Calculated properties

r2SCAN gives Mn₂AlGe₂ (#11) an E_form of -0.09 eV atom⁻¹. r2SCAN gives GeN (#11) an E_form of -0.08 eV atom⁻¹. HSE06 gives BiFeO₃ (#4) an E_form of -1.40 eV atom⁻¹. r2SCAN gives NaLiMn₂As₂ (#129) an E_form of -0.69 eV atom⁻¹. r2SCAN gives RbSr₂AsI₂ (#143) an E_form of -1.68 eV atom⁻¹. r2SCAN gives Ca₁₁B₁₆ (#123) (spin-unpolarized) an E_form of -0.23 eV atom⁻¹. r2SCAN gives Ti₂MoCr (#12) an E_form of -0.04 eV atom⁻¹. r2SCAN predicts that Cu₄TaO₄ (#3) has an E_form of -1.41 eV atom⁻¹. r2SCAN gives MgReN₃ (#39) an E_form of -0.36 eV atom⁻¹. r2SCAN predicts that SrSc₂SiO₆ (#62) has an E_form of -3.49 eV atom⁻¹. r²SCAN+rVV10 predicts that Pt3Se2 (Pnnm) has an E_form of -0.31 eV atom⁻¹. r²SCAN+U+rVV10 predicts that Ga2TiO4Se (P1) has an E_form of -2.24 eV atom⁻¹. r²SCAN+rVV10 gives BiNbSe₄ (#194) an E_form of -0.48 eV atom⁻¹. r²SCAN+U predicts that CsLaFe₁₂O₂₀ (#196) has an E_form of -1.72 eV atom⁻¹. r2SCAN predicts that V₄MnNiIrSn (#166) has an E_form of -0.29 eV atom⁻¹. vdW-DF3-opt2 gives NaSrMgBiTe (#129) an E_form of -0.95 eV atom⁻¹. r2SCAN gives Sr₃La₂As₄ (#63) an E_form of -1.52 eV atom⁻¹. r²SCAN+rVV10 predicts that CoMnSe₃ (#1) has an E_form of -0.52 eV atom⁻¹. r2SCAN gives ZrTi3Mn3Fe3Si2 (P3m1) an E_form of -0.42 eV atom⁻¹. r2SCAN predicts that AlPO₄ (#131) has an E_form of -2.54 eV atom⁻¹. Experiment gives AlPO4 (hexagonal, P3121) a formation enthalpy of -1733 kJ/mol (298 K). r2SCAN gives FeIrPd₂ (#139) an E_form of 0.01 eV atom⁻¹. r²SCAN+rVV10 gives C₂₁N (#2) (spin-unpolarized) an E_form of 0.04 eV atom⁻¹. r2SCAN predicts that Co₃Ni₄Pt (#187) has an E_form of -0.01 eV atom⁻¹. r²SCANh predicts that Na2ZrS3 (C2/m) has an E_form of -1.75 eV atom⁻¹.